Calculations on a surface Co atom (bonded to 9 Co, and to N of the adsorbate; 0.3 Å above the adsorbate-free surface's top heavy atom) beside intact adsorbed NEt3 on bare (0001)-oriented cobalt surface (coverage 1.19 per nm²) with RPBE ΔSCF on r2SCAN+rVV10 geometries (remark: its lab check passed, but had no case like this; its calibration, in a metal, may not carry over; about the mean of a spin-split line) yield a Co 2p3/2 core-level binding energy relative to EF (calibrated against one experimental peak) of 778.08 eV.